Calculated properties

formula & symmetry & functional & remark & result \\
\hline
Ti2PtAl3 & Cmmm & r2SCAN & without LO-TO splitting & highest phonon wavenumber at q = 0 (without LO–TO splitting) 361 1/cm \\
Sc2PO & R-3m & N12 & - & formation energy -2.1 eV per atom \\
Cs2GeCl5Br & I4mm & HSE06 & - & a 7.537 Å; length of lattice vector c 10.48 Å; mass density 3.323 g cm⁻³; mean nearest-neighbour distance 2.646 Å; shortest bond length from Br to its first coordination sphere 2.487 Å; distance from Br to its farthest first-shell neighbor 2.487 Å \\
CrB-type yttrium monosilicide & - & HSE06 & - & volume per atom 22 A^3/atom \\
VRu2Ga & Fm-3m & rSCAN & - & DOS within ~0.2 eV of EF 0.143 states/eV per atom \\
InAl2NSb2 & Cm & r2SCAN & - & formation energy -0.3 eV per atom \\
CGe9Si2 & P3m1 & PBEsol & - & formation energy 0.2 eV per atom \\
WCu2Ag & P4/mmm & vdW-DF3-opt1 & - & DOS within ~0.2 eV of EF 0.557 states/eV per atom; average band velocity magnitude at EF 4.866 10⁵ m/s \\